DFT results

CdHgZnTe3 (Imm2) / AM05 / mean electron mass: 0.04 m_e
HfTa₂W₂C₅ (Imm2) / r²SCAN / calculated band gap: 0.00 eV